DFT results

N2OSrW in Pna21, No. 33 by r2SCANh -> formation energy -1.58 eV/atom
Be2C3Zr2 in R-3m, No. 166 by r²SCAN -> resistivity at 300 K of a square wire 8 nm wide in r2SCAN 57.3 μΩ cm
AsK3LiNa2P17 in P1, No. 1 by r²SCAN -> lattice thermal conductivity along a at 300 K by the Boltzmann equation in r2SCAN 0.28 W/(m K), lattice thermal conductivity along b at 300 K by the Boltzmann equation in r2SCAN 0.31 W/(m K), lattice thermal conductivity along c at 300 K by the Boltzmann equation in r2SCAN 0.29 W/(m K), free path beyond which half of the heat is carried at 300 K by the Boltzmann equation in r2SCAN 6.5 nm, mean lattice thermal conductivity with one isotope of each element at 300 K by the Boltzmann equation in r2SCAN 0.29 W/(m K), share of the heat-carrying phonons' scattering that is by four-phonon collisions at 300 K by the Boltzmann equation in r2SCAN 31.6 %
C2Ca in Cmcm, No. 63 by r²SCAN -> magnetic moment 0.00 μB/atom
Rb2NaIn3Te6 in P-3m1 by Meep, on r2SCAN+rVV10 with the gap of HSE06 -> wire-grid extinction ratio at 248 nm 37.4 dB, wire-grid transmittance at 248 nm 43 %
Fe16Ga7GeSc6 in Fm-3m, No. 225 by r2SCAN, Reuss's bound at 300 K -> Reuss bulk modulus at 300 K by r2SCAN 107.5 GPa
OsSn2 in Cmce, No. 64 by r²SCAN -> volume 20.9 Å³/atom
GaIrLiNb in F-43m, No. 216, carriers: electrons by a thermal average over PBEsol's bands (fitted to HSE06's, with spin-orbit coupling) -> electrons' conductivity mass on HSE06's bands 0.355 mₑ
Be4MgSe5 in Cmc21, No. 36 by r2SCAN+rVV10 -> density 4.06 g/cm³, energy above competing phases 41 meV/atom, cohesive energy 4.10 eV/atom
Na3O4Ta in C2/c, No. 15 by HSE06 -> calculated band gap 6.39 eV
CsH4O5Sb in P-1, No. 2 by r²SCAN -> density 4.08 g/cm³, energy above competing phases -31 meV/atom, cohesive energy 3.82 eV/atom
AlBe2F14H4InNNa2Tl3 in P1, No. 1 by r²SCAN -> bulk modulus 32 GPa